Relaxed structures from a DFT study of an adlayer of acac on Al/Ni-terminated NiAl(110)

They can include metastable forms and reference structures, such as a clean host or a free molecule. Learned potentials proposed many of the starting structures, and made any amorphous part.

A slab (56 Al and 56 Ni atoms), relaxed in rev-vdW-DF2 with the first 56 atoms held:
112
Lattice="14.112 0 0 -4.704 11.6418 0 0 0 27.5" pbc="T T F"
Ni 0 0 6
Ni 7.056 0 6
Al 4.704 0.832 6
Al 11.76 0.832 6
Ni 2.352 1.663 6
Ni 9.408 1.663 6
Al 0 2.495 6
Al 7.056 2.495 6
Ni 4.704 3.326 6
Ni 11.76 3.326 6
Al 2.352 4.158 6
Al 9.408 4.158 6
Ni 0 4.989 6
Ni 7.056 4.989 6
Al -2.352 5.821 6
Al 4.704 5.821 6
Ni 2.352 6.652 6
Ni 9.408 6.652 6
Al 0 7.484 6
Al 7.056 7.484 6
Ni -2.352 8.316 6
Ni 4.704 8.316 6
Al 2.352 9.147 6
Al 9.408 9.147 6
Ni 0 9.979 6
Ni 7.056 9.979 6
Al -2.352 10.81 6
Al 4.704 10.81 6
Ni 3.528 0 8.037
Ni 10.584 0 8.037
Al 1.176 0.832 8.037
Al 8.232 0.832 8.037
Ni 5.88 1.663 8.037
Ni 12.936 1.663 8.037
Al 3.528 2.495 8.037
Al 10.584 2.495 8.037
Ni 1.176 3.326 8.037
Ni 8.232 3.326 8.037
Al -1.176 4.158 8.037
Al 5.88 4.158 8.037
Ni 3.528 4.989 8.037
Ni 10.584 4.989 8.037
Al 1.176 5.821 8.037
Al 8.232 5.821 8.037
Ni -1.176 6.652 8.037
Ni 5.88 6.652 8.037
Al 3.528 7.484 8.037
Al 10.584 7.484 8.037
Ni 1.176 8.316 8.037
Ni 8.232 8.316 8.037
Al -1.176 9.147 8.037
Al 5.88 9.147 8.037
Ni -3.528 9.979 8.037
Ni 3.528 9.979 8.037
Al 1.176 10.81 8.037
Al 8.232 10.81 8.037
Ni 0 0 10.042
Ni 7.056 0.001 10.042
Ni 2.352 1.663 10.042
Ni 9.408 1.665 10.041
Ni 4.704 3.326 10.042
Ni 11.759 3.326 10.042
Ni -0.001 4.989 10.042
Ni 7.057 4.99 10.043
Ni 2.351 6.653 10.042
Ni 9.409 6.653 10.042
Ni -2.353 8.315 10.043
Ni 4.704 8.316 10.042
Ni -0.001 9.978 10.042
Ni 7.056 9.979 10.043
Al 4.704 0.832 10.074
Al 11.76 0.832 10.073
Al -0.001 2.495 10.073
Al 7.056 2.495 10.073
Al 2.352 4.158 10.073
Al 9.408 4.159 10.074
Al -2.352 5.821 10.074
Al 4.704 5.821 10.073
Al -0.001 7.484 10.074
Al 7.057 7.484 10.074
Al 2.352 9.148 10.073
Al 9.408 9.147 10.074
Al -2.353 10.81 10.074
Al 4.704 10.811 10.073
Ni 3.527 0 11.996
Ni 10.584 0.001 11.996
Ni 5.88 1.664 11.996
Ni 12.935 1.663 11.996
Ni 1.175 3.326 11.996
Ni 8.232 3.328 11.996
Ni 3.527 4.99 11.996
Ni 10.585 4.989 11.996
Ni -1.177 6.652 11.996
Ni 5.879 6.653 11.996
Ni 1.175 8.316 11.996
Ni 8.233 8.316 11.997
Ni -3.528 9.979 11.997
Ni 3.528 9.979 11.995
Al 1.176 0.832 12.198
Al 8.232 0.833 12.198
Al 3.528 2.495 12.198
Al 10.583 2.495 12.198
Al -1.177 4.158 12.199
Al 5.88 4.159 12.198
Al 1.175 5.821 12.198
Al 8.232 5.823 12.198
Al 3.527 7.485 12.198
Al 10.584 7.484 12.201
Al -1.177 9.148 12.198
Al 5.88 9.148 12.198
Al 1.176 10.811 12.198
Al 8.232 10.811 12.199
